DFT results

C2 Rh1 U2(001) slab in No. 139, 6.2-Å-thick slab
functional: optB86b-vdW
net magnetization: 0.45 μB per atom

Co1 Pd5(100) slab in No. 65, 7.6-Å-thick slab
functional: DFT (r2SCAN)
remark: doubtful
electron spin polarization in an energy window around E_F: -41.98 %

Cl6 Cs1 V1(010) slab in No. 12, 10.3-Å-thick slab
functional: DFT (r2SCAN)
VBM depth below vacuum: 7.42 eV

Bi1 In1 Sn1(11-20) slab in No. 156, 3.4-Å-thick slab
functional: TM
WF: 4.08 eV